Calculated properties

[r2SCAN+rVV10] SF6/a-InGaZnO4 with 6.9 surface OH groups per nm², coverage 0.86 per nm², intact (remark: one small patch, and a learned potential made the glass; the surface is metastable, as it has a lower form): shortest nonbonded distance from adsorbate F to surface Ga = 2.88 Å, largest change in S-F bond length on adsorption = -0.012 Å